Computed values

compound	space group	case	method	remark	result
Cd2Zn5S7	R3m	I atom occupying a S lattice site (site 5 of 7), 1 of 21 replaced	PBEsol	-	calculated widest gap near the Fermi level 1.196 eV; calculated gap between filled and empty levels 0.000 eV
TaPd5Zn4	P4/mmm	(110) surface, 6.0 Å film	PET-MAD-S 1.6 (machine-learned potential)	-	surface energy 1.6 J/m2
CaScHf2N4	Imma	(110) surface, 6.9 Å film	HSE06	doubtful: it includes the strain energy of another functional's geometry	surface energy 1.3 J/m2
Ti3WCo2	P4/mmm	-	r²SCAN+rVV10	-	density of states within about 0.4 eV of the Fermi level 0.881 states/eV per atom